| Crystal | Symmetry | Method | Net magnetic moment [μB per atom] |
|---|---|---|---|
| Ba2TaN3 | #15 | r²SCAN | 0.00 |